Simulation summary

crystal, case, functional, remark, "E_seg (vs. most stable site in bulk NiSi, negative = bound) [eV]"
interstitial O at the asymmetric 104° grain boundary (2 -3 5)/(-1 0 -1) in MnP-type NiSi, "site ranked 1 of 156 from the most stable by a learned potential, 0.79 solute atoms per nm²", r2SCAN meta-GGA, not checked against measurements; may depend on the cell's size, -2.85